{"formula": "alpha-quartz SiO2", "case": "Li_i–N_O pair, charge -1, spin 1/2, about C1 symmetry, nucleus: O with 2 Si at 1.62 to 1.71 Å, 1.71 Å from the atom with the most spin", "xc": "r2SCAN on HSE06 geometries", "remark": "this charge is never the stable one", "C_Q(¹⁷O) [MHz]": -3.57, "net unpaired spin inside the atomic Voronoi polyhedron [electrons]": 0.149}
{"formula": "reaction AlH(Me-amd)* → AlH* + Me-amd* on Al-terminated NiAl(100)", "case": "Me-amd: N,N'-dimethylacetamidinate", "xc": "r2SCAN+rVV10//rev-vdW-DF2", "remark": "the same calculation in rev-vdW-DF2 missed its lab check", "reaction barrier measured from the adsorbed reactant [eV]": 0.72}